Compound; Symmetry; Method; Result
LaZr2Ga2; I4/mmm, tetragonal; PET-OMat-S (machine-learned potential); formation energy -0.43 eV per atom
KIrTe2; P-3m1, trigonal; HSE06; volume 28.1 Å³ per atom